Simulation summary

At the r2SCAN level, ZnScGaO₄ [P2/m, no. 10] shows an electronic permittivity by r2SCAN of 4.01.
According to a learned potential, harmonic, on a structure that the potential relaxed and DFT didn't, cubic perchlorate of potash [F4̄3m, no. 216] has a lowest optical phonon at Γ (negative if imaginary) by a learned potential of -94 cm⁻¹, a highest phonon at Γ without the LO shift by a learned potential of 1122 cm⁻¹, a lowest phonon among the waves that double the cell (negative if imaginary) by a learned potential of -94 cm⁻¹, a most imaginary phonon (negative, or 0 if there is none) by a learned potential of -94 cm⁻¹ and a top of the phonon spectrum by a learned potential of 1186 cm⁻¹.